DFT results

C replacing Si at the Ta-terminated WC-type TaN(0001)/C54 TiSi₂(001) coincidence interface, substituting on the most compressed Si site, one solute atom per 1.38 nm², matched at 7:19 surface cells, rotated by 4.2°, TaN strained by -1.2% and -1.8%, with a the shortest axis and c the longest by r2SCAN meta-GGA (remark: not checked against measurements; an idealized interface, with no sites tried inside the TaN; the host has moments that may be an artifact) → segregation energy from its most stable form, off the lattice sites beside an empty Si site, in bulk TiSi2 (negative if bound) -0.42 eV